We ran HSE06 on BaZnSi [P63/mmc] and found that its calculated band gap is 0.00 eV. When Y8NSe4S3 [R-3m] is calculated with r2SCAN, the imaginary part of the dielectric constant due to interband transitions at 0.5 eV is 62, the imaginary part of the dielectric constant due to interband transitions at 0.75 eV is 32, the imaginary part of the dielectric constant due to interband transitions at 1 eV is 22, the imaginary part of the dielectric constant due to interband transitions at 1.25 eV is 21, the imaginary part of the dielectric constant due to interband transitions at 1.5 eV is 15 and the imaginary part of the dielectric constant due to interband transitions at 2 eV is 6.9. We ran r2SCAN on Zr3Ti2Ge3 [P63/mcm] and found that its Ti NQCC (absolute value) is 6.57 MHz, its position of the highest-frequency peak in the titanium NQR spectrum is 1.41 MHz, its principal EFG component Vzz at the Ge site is 7.30 ×10²¹ V/m², its asymmetry parameter η of the Ge EFG tensor is 0.02, its Ge NQCC (absolute value) is 34.6 MHz and its position of the highest-frequency peak in the germanium NQR spectrum is 5.77 MHz. When Pd6AuSn [C2/m] is calculated with r2SCAN, the PDOS(EF) of palladium 4d orbitals per eV per atom of Pd is 0.56, the PDOS(EF) of gold 5d orbitals per eV per atom of Au is 0.21, the PDOS(EF) of tin 5s orbitals per eV per atom of Sn is 0.13 and the PDOS(EF) of tin 5p orbitals per eV per atom of Sn is 0.31. We ran r2SCAN on BaYAg10 [Pmmm] and found that its shortest Ag–Ag distance is 2.76 angstrom, its first-neighbor distance r(Y–Ag) is 3.12 angstrom and its first-neighbor distance r(Ba–Ag) is 3.36 angstrom. When Na3Bi2CrSe6 [C2/m] is calculated with r2SCAN+rVV10, the Cr spin moment magnitude (with SOC) is 2.97 Bohr magnetons and the total spin magnetization with SOC is 2.99 μB per formula unit. We ran r2SCAN on K2Se2O5 [P1] and found that its mean Bader charge on potassium atoms is 0.89 e, its mean Bader charge on selenium atoms is 1.98 e and its mean Bader charge on oxygen atoms is -1.15 e. We ran r2SCAN on Y2Ga2Al [P4/mbm] and found that its principal EFG component Vzz at the Y site is -5.70 ×10²¹ V/m², its asymmetry parameter η of the Y EFG tensor is 0.65, its principal EFG component Vzz at the Ga site is -7.74 ×10²¹ V/m², its asymmetry parameter η of the Ga EFG tensor is 0.61, its Ga NQCC (absolute value) is 32.0 MHz and its position of the highest-frequency peak in the gallium NQR spectrum is 16.9 MHz. When Cr2SeSCl2 [Pmm2] is calculated with r2SCAN+rVV10, the mean Bader charge on chromium atoms is 1.43 e, the mean Bader charge on selenium atoms is -0.75 e, the mean Bader charge on sulfur atoms is -0.91 e and the mean Bader charge on chlorine atoms is -0.60 e. We ran r2SCAN on K2Li2PdO4 [C2/m] and found that its hole effective mass at 3° from the a axis is 3.0 m₀, its hole effective mass along b is 6.1 m₀ and its mh at 3° to the (001) plane normal is 10 m₀. We ran r2SCAN shifted to the HSE06 gap on Na2BeGeO4 [P21/c] and found that its n(589 nm) at 26° from c is 1.63, its n (E ∥ b, λ = 589 nm) is 1.64 and its index of refraction at 26° to the a-axis for a wavelength of 589 nm is 1.65. We ran r2SCAN on Y2RhPt [P4/mmm] and found that its D(EF) with spin-orbit interaction is 0.53 per eV per atom and its spin-orbit-corrected cohesive energy E_coh is 5.70 eV per atom.